First-principles data

Crystal, Symmetry, System, Functional, Surface energy [J/m²]
Ag2RuSc8, C2/m, (10-1) face, r2SCAN meta-GGA, 1.23
GeLa2MgO6, P21/c, (010) face, r2SCAN meta-GGA, 1.36
Al2Cu3Pd4, I4/mmm, (107) face, r2SCAN meta-GGA, 1.63
Ba2La2O5, Pbam, (001) surface, r2SCAN meta-GGA, 0.71
double perovskite calcium magnesium tungstate, -, (10-1) face, r2SCAN+rVV10, 1.49
ordered InSb0.75P0.25, P-43m, (100) face, r2SCAN+rVV10, 0.67
Ca3CdTe4, P-43m, (331) surface, r2SCAN meta-GGA, 0.42
Al2La3, Imm2, (112) face, r2SCAN meta-GGA, 0.86